{"formula": "AlN", "sg": "P63mc", "case": "cleavage through a sheet of Zn on Al sites in the (10-10) plane, wurtzite structure, 1.62 Zn per nm² or 1 per 4 primitive cells of the plane, neutral cell, cut between atomic planes 1.79 Å apart, with Al and N outermost on both sides", "xc": "PBEsol on rescaled r2SCAN geometries", "remark": "not checked against measurements", "change in the rigid work of separation per Zn atom (from the pure crystal's) [eV]": -1.44, "peak traction (in rigid separation, estimated at r2SCAN's peak opening) [GPa]": 40.0, "relative change in the peak traction (from the pure crystal's, estimated at r2SCAN's peak opening) [%]": -4.9}